First-principles data

r2SCAN run on amorphous In-Ga-Zn oxide (In:Ga:Zn = 1:3:2), 13 non-hydroxyl O atoms (those within 4 Å of the defect) at interstitial H (charge +1; as a hydroxyl; nearest metals Ga at 2.4 Å, Zn at 2.6 Å, In at 3.0 Å, Ga at 3.1 Å and Zn at 3.3 Å) (remark: not checked against measurements; a learned potential made the glass; without the cell's charged background, about 0.2 eV higher per unit of positive charge) finished: average initial-state O 1s BE shift vs. the same atoms in the defect-free cell = 0.11 eV
r2SCAN run on non-crystalline In-Ga oxide of metal composition In:Ga = 1:1, 11 O atoms (those within 4 Å of the defect) at an O vacancy (charge 0; the missing O was bonded to 3 In and 1 Ga; nearest metals In at 1.6 Å, In at 2.0 Å, Ga at 2.4 Å, In at 2.4 Å and In at 3.7 Å) (remark: not checked against measurements; a learned potential made the glass) finished: average initial-state O 1s BE shift vs. the same atoms in the defect-free cell = 0.01 eV
r2SCAN run on amorphous In-Ga-Zn oxide (In:Ga:Zn = 3:2:1), 13 non-hydroxyl O atoms (those within 4 Å of the defect) at interstitial H (charge +1; as a hydroxyl; nearest metals Ga at 2.4 Å, In at 2.6 Å, Ga at 2.7 Å, Ga at 2.7 Å and In at 3.2 Å) (remark: not checked against measurements; a learned potential made the glass; without the cell's charged background, about 0.2 eV higher per unit of positive charge) finished: average initial-state O 1s BE shift vs. the same atoms in the defect-free cell = 0.16 eV
r2SCAN run on amorphous indium gallium zinc oxide with an atomic ratio of In:Ga:Zn = 1:4:1, 13 non-hydroxyl O atoms (those within 4 Å of the defect) at interstitial H (charge -1; as a hydroxyl; nearest metals Ga at 2.5 Å, Ga at 2.5 Å, Ga at 2.7 Å, Ga at 2.9 Å and Zn at 2.9 Å) (remark: not checked against measurements; a learned potential made the glass; metals trap two of the electrons, and in HSE06 such forms are almost never as stable as charge +1; includes a lasting rearrangement of the glass; without the cell's charged background, about 0.2 eV higher per unit of positive charge) finished: average initial-state O 1s BE shift vs. the same atoms in the defect-free cell = -0.37 eV
r2SCAN run on amorphous In-Ga-Zn oxide (In:Ga:Zn = 1:3:6), 12 O atoms (those within 4 Å of the defect) at an O vacancy (charge +2; the missing O was bonded to 2 Ga and 2 Zn; nearest metals Zn at 2.1 Å, Ga at 2.5 Å, Zn at 2.5 Å, Ga at 3.3 Å and Ga at 3.3 Å) (remark: not checked against measurements; a learned potential made the glass; includes a lasting rearrangement of the glass; without the cell's charged background, about 0.2 eV higher per unit of positive charge) finished: average initial-state O 1s BE shift vs. the same atoms in the defect-free cell = -0.03 eV
r2SCAN run on amorphous In-Ga-Zn oxide (In:Ga:Zn = 2:3:1), 12 non-hydroxyl O atoms (those within 4 Å of the defect) at interstitial H (charge +1; as a hydroxyl; nearest metals Ga at 2.4 Å, Ga at 2.5 Å, Ga at 2.9 Å, Ga at 2.9 Å and In at 3.4 Å) (remark: not checked against measurements; a learned potential made the glass; without the cell's charged background, about 0.2 eV higher per unit of positive charge) finished: average initial-state O 1s BE shift vs. the same atoms in the defect-free cell = 0.11 eV
r2SCAN run on non-crystalline Ga-Zn oxide of metal composition Ga:Zn = 5:1, 102 O atoms, pristine, quenched model 8 (remark: not checked against measurements; a learned potential made the glass) finished: mean initial-state O 1s core-level shift (CLS) of the 33 sites with 2 Ga and 1 Zn nearest neighbours, relative to the mean binding energy of all O sites = -0.18 eV, mean initial-state O 1s core-level shift (CLS) of the 7 sites with 2 Ga and 2 Zn nearest neighbours, relative to the mean binding energy of all O sites = 0.17 eV, O 1s XPS binding energy shift from the all-O average (initial-state approximation, mean of the 51 sites coordinated to 3 Ga) = 0.08 eV, mean initial-state O 1s core-level shift (CLS) of the 4 sites with 3 Ga and 1 Zn nearest neighbours, relative to the mean binding energy of all O sites = 0.28 eV, O 1s XPS binding energy shift from the all-O average (initial-state approximation, mean of the 5 sites coordinated to 4 Ga) = 0.12 eV
r2SCAN run on amorphous InGaZnO4, 11 O atoms (those within 4 Å of the defect) at interstitial H (charge -1; as H on metal; nearest metals Ga at 1.7 Å, Zn at 1.7 Å, Zn at 2.7 Å, Ga at 3.3 Å and Ga at 3.3 Å) (remark: not checked against measurements; a learned potential made the glass; usually not the lowest form at this charge; includes a lasting rearrangement of the glass; without the cell's charged background, about 0.2 eV higher per unit of positive charge) finished: average initial-state O 1s BE shift vs. the same atoms in the defect-free cell = -0.16 eV